First-principles data

reaction Ru(C6H6)(chd)* → Ru(cyclo[CCHCHCHCHCH])(chd)* + H* on Ru(10-15) precovered with 1.2 chd per nm², 1.69 nm² cell, chd: 1,3-cyclohexadiene / optB88-vdW//rev-vdW-DF2 (remark: the same calculation in rev-vdW-DF2 missed its lab check on clean surfaces' barriers; an adsorbate's ring lies on the surface, and has nearly left its metal) / Ea from the adsorbed reactant: 0.78 eV